Compound  Space group  System  Functional  Remark  Result  measured
ordered ZnS0.6Se0.2Te0.2  Imm2, orthorhombic  -  DFT-PBE  without LO-TO splitting  top zone-centre optical mode 300 cm^-1  -
Cu3Au-type VIr3  -  (111) slab, 6.6 Å film  rev-vdW-DF2  -  work function Φ 5.55 eV  -
monoclinic InSe  C2/m, monoclinic  2D sheet, 2 layers  PBE+D3(BJ)  -  cleavage energy 0.52 J m-2  -
ordered Mg0.4Zn0.6O  Imm2, orthorhombic  -  B3LYP  -  computed maximum bandgap in the neighbourhood of the Fermi energy 3.556 eV; computed energy gap between occupied and unoccupied states 3.556 eV  Mg0.4Zn0.6O (alloy, wurtzite, P63mc): optical gap = 4.35 eV (film, 298 K, approximate, excitonic absorption edge, barrier layers, optical transmittance)
wurtzite GaSb  P63mc  (11-20) surface, 6.5 Å film  HSE06@PBE  -  CBM depth below vacuum 4.25 eV  GaSb (cubic, F-43m): electron affinity = 4.06 eV (300 K)
rutile TiO2  -  (100) slab, 13.8 Å film  MACE-MPA-0+D3(BJ) (machine-learned potential)  -  surface energy σ 1.03 J m-2  TiO2 (rutile, P42/mnm): mean surface energy = 2.2 J/m² (calorimetry)
ordered Si0.5Ge0.25Sn0.25  R3m, rhombohedral  neutral Ge vacancy (V_Ge), 28-atom cell, from the pure elements  PET-MAD-S 1.6 (machine-learned potential)  -  energy of formation 1.35 eV  -
ordered In0.5Ga0.25Al0.25P  R3m, rhombohedral  neutral Al antisite on the In site (Al_In) (site 2 of 2), 32-atom cell, from the pure elements  DFT-r2SCAN  -  energy of formation -0.84 eV  -
ordered Hf0.5Ti0.5Si0.5Ge0.5  Pmmm, orthorhombic  Ga atom occupying a Ge lattice site (Ga_Ge), 25% Ga  DFT-r2SCAN  -  DOS within ~0.4 eV of EF 0.489 states/eV per atom  -
In2AlPAs2  Cm, monoclinic  (010) slab, 6.3 Å film  PBEsol+D3(BJ)  doubtful: it includes the strain energy of another functional's geometry  surface energy σ 0.97 J m-2  -
ordered Ge1.5Si1.5N4  Pm, monoclinic  neutral Ge vacancy (V_Ge) (site 1 of 3), 28-atom cell  DFT-HSE06  doubtful: the moment doesn't fit the electron count, so bands are partly filled on this k-mesh  computed maximum bandgap in the neighbourhood of the Fermi energy 2.649 eV; computed energy gap between occupied and unoccupied states 0.000 eV; total spin moment per cell 3 μ_B; maximum atom-resolved spin moment 0.717 μ_B  -
indium gallium sulfide (InGaS3)  Cc, monoclinic  -  PBE+D3(BJ)  doubtful  reciprocal of the direction-averaged inverse hole effective mass 0.809 m₀  -